DFT results

orthorhombic Ba4Ni (Fdd2), under biaxial strain of +2% in the (001) plane
functional: DFT (PBEsol)
volume: 49.2 Å³/atom

cubic Hf3Fe (Pm-3n)
functional: HISS
remark: not the ground state
volume: 20.4 Å³/atom

monoclinic Ca5MgTe5S (Cm), under biaxial strain of -0.75% in the (100) plane
functional: PET-MAD-S 1.6+D3(BJ) (machine-learned potential)
volume: 29.0 Å³/atom

tetragonal BaPtHgGa2 (I-4m2)
functional: DFT (PBEsol)
volume: 22.6 Å³/atom

triclinic AgCdGaTe3 (P1), Cm ordering, 71% unlike pairs
functional: DFT (PBEsol)
remark: doubtful: it relaxed to a cell whose proportions differ from the given one's by over 8%
volume: 31.2 Å³/atom

monoclinic CoRu5Sn6 (C2/m)
functional: hybrid DFT (HSE06)
volume: 19.3 Å³/atom

monoclinic V2Se3SH2 (Cm)
functional: PET-OMAD-S+D3(BJ) (machine-learned potential)
volume: 13.1 Å³/atom

monoclinic Cs2CaMn2Te4 (C2/m)
functional: DFT (PBEsol)
remark: not the ground state
volume: 35.3 Å³/atom